First-principles data

| formula | case | method | remark | result |
|---|---|---|---|---|
| a free-standing (011) film of 8 cation layers cut from monoclinic (P21/c) ZrO2 | with 3 × (O replaced by NH) on each face per 38 Å² cell | one-shot HSE06 on r2SCAN+rVV10 orbitals and geometries | not checked against measurements; sensitive to the arrangement of H; the k-mesh can miss a band edge | electron affinity (from the bulk band edge, mean of both faces) 1.08 eV |
| vacuum-separated Hf₀.₅Zr₀.₅O₂ (1̄11) slab containing 5 cation layers and constructed from the monoclinic structure (space group P21/c) | Hf and Zr in alternate planes, with 1 × (O replaced by 2 Cl) on each face per 44 Å² cell | one-shot HSE06 on r2SCAN+rVV10 orbitals and geometries | not checked against measurements; the k-mesh can miss a band edge | electron affinity (from the bulk band edge, face with the higher vacuum level) 3.35 eV; electron affinity (from the bulk band edge, face with the lower vacuum level) 3.33 eV |
| freestanding HfO₂ membrane with (100) faces and 2 cation layers, derived from the polar oIII polymorph (Pca2_1) | polar axis c, with 2 × (O replaced by 2 F) on each face per 25 Å² cell | HSE06 on r2SCAN+rVV10 geometries | not checked against measurements; the k-mesh can miss a band edge | electron affinity (from the bulk band edge, mean of both faces) 4.43 eV |
| anatase TiO₂ (001) (bulk I41/amd, free-standing slab, 6 cation layers) | 2×2 cell, with 1 × (O replaced by 2 F) on each face per 57 Å² cell | r2SCAN+rVV10 | not checked against measurements; the k-mesh can miss a band edge | electron affinity (from the bulk band edge, mean of both faces) 5.45 eV |